Q: What does harmonic transition-state theory on rev-vdW-DF2 give for CCHCCHCO* dissociation into CHCCHC* and CO* on Rh(111) (remark: this method missed its lab check on barriers)?
A: The log₁₀ of the forward rate constant k$_f$ (s⁻¹) at 200 °C is 5.7, the log₁₀ of the forward rate constant k$_f$ (s⁻¹) at 300 °C is 7.2, the log₁₀ of the forward rate constant k$_f$ (s⁻¹) at 400 °C is 8.3 and the base-10 logarithm of the per-site reverse rate constant in s⁻¹ at 300 °C and unit coverages is 0.8.

Task: estimate the one-shot HSE06 on r2SCAN+rVV10 orbitals and geometries result for an isolated slab with 8 metal-atom layers built from bulk P21/c ZrO$_2$ in the (110) orientation (clean film held at +1.5% biaxial lattice strain) (remark: not checked against measurements).
Answer: surface energy γ (mean of both faces, relative to the equally strained crystal) 1.33 J/m², total energy referenced to the zero-strain bulk monoclinic phase (space group P21/c) 427.0 meV per cation and E$_{bulk}$(parent crystal, same strain) − E$_{bulk}$(monoclinic P21/c, unstrained) 13.9 meV per cation

Task: estimate the PBE0-D3(BJ)//ωB97X-D3(BJ) result for the gas-phase electron-impact dissociative ionization HfF$_4$(OH$_2$) + e⁻ → H$_2$O⁺ + HfF$_4$ + 2e⁻ (remark: not checked against measurements).
Answer: thermochemical threshold at 0 K 13.09 eV

Task: estimate the r2SCAN+rVV10 result for a top Ni atom (originally bonded to 5 Cl) carrying 2 tfac (the surface has 2 Cl fewer; tfac = trifluoroacetylacetonate) on (10$\bar{1}$4) NiCl$_2$ surface (cell area 1.44 nm²).
Answer: QTAIM charge of the Ni atom 1.25 e, total Bader charge on the ligands -1.33 e, outward relaxation of the Ni atom 0.44 Å, shortest bond distance from the Ni atom to the surface 2.39 Å and number of bonds still linking the Ni atom to the surface 3

Q: What does transition-state theory on ωB97M-V//r2SCAN+rVV10 give for tricarbonyl(trimethylenemethane)ruthenium adsorbed on a full inhibitor layer of (dimethylamino)trimethylsilane (bound by SiMe3(NMe2) + H* → SiC3H9* + C2H7N; 2.0 per nm²), less one molecule per cell, on β-Si$_3$N$_4$(0001) slab carrying 6.0 OH and 6.0 NH surface groups per nm² (supercell area of 1.50 nm²) (remark: not checked against measurements; the slab has a lower form; with estimated vibrations)?
A: The Arrhenius activation energy of molecular desorption at 250 °C is 0.65 eV, the decadic logarithm of the molecular desorption rate constant in s⁻¹ at 150 °C is 9.7, the decadic logarithm of the molecular desorption rate constant in s⁻¹ at 250 °C is 11.3 and the decadic logarithm of the molecular desorption rate constant in s⁻¹ at 350 °C is 12.2.

Q: What does ωB97M-V//r2SCAN+rVV10 give for the reaction [C4H9O3P]H* + HfCl4 → [C4H9O3P]HfCl3* + HCl at a full inhibitor layer of butylphosphonic acid (bound by BuPO3H2 + OH* → PC4H10O3* + H2O; 5.4 per nm²), less one molecule per cell, on amorphous Al2O3 with 7.2 OH per nm² (1.11 nm² cell) (remark: not checked against measurements; one patch of a glass that a learned potential made; the reference layer relaxed to a lower form; the slab has a lower form)?
A: The transition-state energy referenced to the reactants at infinite separation is -0.18 eV and the activation barrier from the adsorbed state is 0.79 eV.

Task: estimate the ωB97M-V//ωB97X-D3(BJ) result for the gas-phase dissociation RuI(CO)2 → RuI(CO) + CO (remark: not checked against measurements; a ground state's spin is unsure).
Answer: D_0 1.95 eV

Task: estimate the RPBE+D4 result for interstitial C at the coincidence interface of tetragonal MoSi2(110) with two sheets of graphene (1 solute atom/0.71 nm², supercell matching 4:13 surface cells, rotation θ = 13.9°, ε(graphene) = 2.1%, 1.8%) (remark: not checked against measurements; an idealized interface, with no sites tried inside the graphene).
Answer: energy of the solute at its most stable segregation site minus that at an interstitial site in bulk MoSi$_2$ -3.67 eV

Q: What does r2SCAN on r2SCAN+rVV10 geometries give for hexagonal 2H-MoSe$_2$ (P63/mmc) with Mo sites 3.12% occupied by V (5.0×10²⁰ dopants/cm³) (layered bulk crystal, periodic neutral dopants, pristine r2SCAN+rVV10 cell, no SOC) (remark: the same calculation in HSE06 missed its lab check)?
A: The theoretical E$_g$(doped) − E$_g$(undoped), taken between host-like band edges is -0.033 eV.

Task: estimate the rev-vdW-DF2 result for dissociation of adsorbed HCHO into HCO* and H* on Al-terminated θ-CuAl$_2$(001) (remark: not checked against measurements).
Answer: reaction energy at infinite separation of the adsorbed species 0.67 eV

Task: estimate the rev-vdW-DF2//r2SCAN+rVV10 result for the reaction Ru(dmbd)(CO)3 → Ru(CO)3* + dmbd* (Ru(dmbd)(CO)3 = tricarbonyl(2,3-dimethylbutadiene)ruthenium) at a full inhibitor layer of butanal (bound by butanal → C4H7O* + ½ H2; 5.6 per nm²) on bare TiN(100) (1.78 nm² cell) (remark: not checked against measurements; from a constrained structure, not a true saddle; the inhibitors move aside, over an unknown barrier).
Answer: transition-state energy referenced to the reactants at infinite separation 5.19 eV, activation barrier from the adsorbed state 5.76 eV and ΔE‡ shift of the TS level by the inhibitor (inhibited − uninhibited, best site on each) 5.68 eV

Task: estimate the r2SCAN result for substitutional H at the O site in orthorhombic Hf$_{0.5}$Zr$_{0.5}$O$_2$ between TiN(111) electrodes with an excess of 5.6 O per nm² (1.9 angstrom from the electrode's outer atomic plane at interface no. 1, bonding partners 2 Hf and 3 Ti, 6.3×10¹³ per square centimetre) (remark: one site in one model).
Answer: change in the electrode's Bader electron count caused by the defect 0.21, d$_{min}$ of the H atom (bond to Hf) 1.98 Å and hydrogen Bader charge -0.69 e

Task: estimate the HSE06 ΔSCF on r2SCAN geometries result for a gallium–oxygen divacancy in beta-Ga$_2$O$_3$ (charge -1, on the Ga site with 4 O at 1.84 to 1.87 Å, the Ga site with 4 O at 1.84 to 1.87 Å, the O site with 3 Ga at 1.84 to 1.94 Å and the Ga site with 4 O at 1.84 to 1.87 Å, atom: Ga with 6 O at 1.88 to 2.19 Å, part of the defect) (remark: such values missed their lab check, which had only other elements).
Answer: Ga 2p core-level binding energy shift relative to the average over Ga sites in the perfect crystal -0.94 eV

Q: What does r2SCAN+rVV10 give for the reaction Ru(EtCp)* + H2 → RuH* + EtCpH on non-crystalline HfO$_2$ with 6.7 OH groups per square nanometre and Ru(EtCp) grafted onto O by reaction of 1,1′-diethylruthenocene with a surface O-H group (EtCpH eliminated) (supercell area of 1.19 nm²) (remark: not checked against measurements; one patch of a glass that a learned potential made; other bonds change too)?
A: The overall reaction energy, separated reactants to separated products is 2.54 eV.

Q: What does ωB97X-D3(BJ) give for the transition state for the gas-phase abstraction reaction IrCl3 + SiH3 → IrCl2 + SiH3Cl (quartet path)?
A: The imaginary-mode wavenumber (magnitude) is 163 cm⁻¹, the r(Ir–Si) for the extra bond linking the two reactants is 2.56 Å, the Ir-Si MBO (additional reactant–reactant bond) is 0.53, the net Hirshfeld charge on the first reactant moiety is -0.08 e and the α minus β electron population on the first reactant's atoms is 3.01.

Task: estimate the r2SCAN result for a free-standing 1.75 nm thick (0001) film of MoP in P-6m2 (11 atomic layers, both faces Mo-terminated, with 5.5 F atoms/nm² adsorbed in an ordered layer on the top face, 300 K, current along [1-100]) (remark: not checked against measurements).
Answer: ballistic Landauer conductance per unit width at μ − E$_F$ = -0.2 eV 13.4 G₀/nm, ballistic Landauer conductance per unit width at μ − E$_F$ = -0.1 eV 12.8 G₀/nm, ballistic Landauer conductance per unit width at μ − E$_F$ = +0.1 eV 12.9 G₀/nm and ballistic Landauer conductance per unit width at μ − E$_F$ = +0.2 eV 12.7 G₀/nm

Task: estimate the r2SCAN result for platinum incorporated on the gallium sublattice in InGaZnO$_4$ in P2/m (ordered cations, spin moment of 0 μB in the +1 charge state and 1 μB in the 0 charge state) (remark: this method missed its lab check).
Answer: (+/0) donor level above the valence band 0.54 eV and (+/0) donor level below the conduction band 1.25 eV

Task: estimate the HSE06 on r2SCAN geometries result for an O atom (bonded to 4 Zn; 3.29 Å from the defect) at an O vacancy holding one H (charge -1; as H on metal; the missing O was bonded to 2 Ga and 2 Zn; nearest metals Zn at 1.9 Å, Ga at 2.1 Å, Ga at 2.1 Å, Zn at 2.2 Å and Zn at 3.2 Å) in amorphous ternary oxide containing gallium and zinc in a mole ratio of 1 to 1 (remark: such values missed their lab check; a learned potential made the glass; metals trap two of the electrons, and in HSE06 such forms are almost never as stable as charge +1).
Answer: oxygen-17 quadrupolar coupling C_Q -1.56 MHz

Task: estimate the HSE06-D3(BJ)//r2SCAN+rVV10 result for the reaction NH3(g) → NH2* + H* (dissociative adsorption; NH2 goes to the Ga atom and H to the N atom) at two bonded surface atoms (bare Ga and bare N) on bare Al$_{0.25}$Ga$_{0.75}$N(10$\bar{1}$0) surface (surface supercell of 1.29 nm²) (remark: r2SCAN+rVV10 missed its lab check on barriers; one random arrangement of the alloy).
Answer: apparent barrier referenced to separated reactants -0.82 eV and activation energy of the reverse reaction 1.34 eV

Q: What does harmonic transition-state theory on optB88-vdW//rev-vdW-DF2 give for the elementary step acac* → CH$_3$C(O)CHC(CH$_2$)O* + H* on CoSi(100) terminated by both Co and Si (acac: acetylacetonate) (remark: the same calculation in rev-vdW-DF2 missed its lab check on barriers)?
A: The log₁₀ of the forward rate constant k$_f$ (s⁻¹) at 200 °C is 6.1, the log₁₀ of the forward rate constant k$_f$ (s⁻¹) at 300 °C is 7.2, the log₁₀ of the forward rate constant k$_f$ (s⁻¹) at 400 °C is 8.0 and the base-10 logarithm of the per-site reverse rate constant in s⁻¹ at 300 °C and unit coverages is 7.6.

Q: What does ωB97M-V//ωB97X-D3(BJ) give for the gas-phase dissociation MnO3Cl⁻ → MnO3⁻ + Cl (remark: not checked against measurements; unsure, as CCSD(T) disagrees; the double hybrid and the other functionals disagree)?
A: The ΔE of dissociation at 0 K is 2.42 eV.

Task: estimate the r2SCAN with HSE06 band edges result for Ge on Si's site in HfSiO4 in I41/amd.
Answer: ZPL energy for hole capture by the -2 charge state 5.63 eV, structural relaxation energy after a defect of charge -2 captures a hole 1.55 eV, average vibrational quantum for hole capture by a center of charge -2 65 meV, S (Huang–Rhys, lower bound) for h⁺ capture at q = -2 24.0, classical barrier for nonradiative hole capture in charge state -2 2.67 eV and luminescence band width at 300 K for capture of a hole by the defect with charge -2 0.81 eV

Task: estimate the r2SCAN result for sodium incorporated on the calcium sublattice in cubic CaF$_2$ (charge -1, atom: F with 3 Ca at 2.30 Å and 1 Na at 2.43 Å, 2.4 Å from the defect).
Answer: net Bader charge on F in the ground state -0.84 e and Δq$_{Bader}$(F) relative to the pristine bulk 0.01 e

Q: What does PBEsol on r2SCAN+rVV10 geometries give for a free-standing (001) slab of polar orthorhombic (Pca21) ZrO$_2$ with 6 cation layers (polarization along c, 1×2 surface cell, positive and negative polar surfaces bearing 2 OH⁻ and 2 H⁺ respectively, Sr-doped (1 on Zr sites, with 1 O vacancy, per 53 Å² cell), dopants in the surface cation layer on the negative side) (remark: not checked against measurements)?
A: The dissolution energy of rocksalt SrO with displaced host cations forming monoclinic ZrO$_2$ is -1.470 eV per Sr.